First-principles data

When the reactant complex of the gas-phase protolysis CoCl2 + CH3CH(CH3)OH → Co(CH3CH(CH3)O)Cl + HCl (quartet) is calculated with ωB97X-D3(BJ), the distance between the Co and Cl atoms whose bond is broken in the reaction is 2.16 angstrom, the MBO(Co–Cl) for the bond broken during the reaction is 0.94, the distance between the H and O atoms whose bond is broken in the reaction is 0.97 angstrom, the MBO(H–O) for the bond broken during the reaction is 0.94, the Co-O bond distance (bond that forms during the reaction) is 2.05 angstrom and the Co–O Mayer BO (bond made in the reaction) is 0.32.